Computed values

amorphous phase of InGaZnO₄ (3 K/ps quench), O atom (neighbours Ga at 1.90 Å (which has 4 O), In at 2.20 Å (7 O), In at 2.21 Å (6 O), In at 2.57 Å (6 O); 3.27 Å from the defect) at an O vacancy (charge 0; the missing O was bonded to 2 Ga and 1 Zn; nearest metals Ga at 1.4 Å, Zn at 1.4 Å, Ga at 2.1 Å, Zn at 3.5 Å and Zn at 3.6 Å); r²SCAN with a full core hole (remark: such values missed their lab check; a learned potential made the glass); shift of the onset of the O K-edge absorption (relative to the same atom without the defect): -0.18 eV; shift of the centroid of the O K-edge absorption (relative to the same atom without the defect): 0.06 eV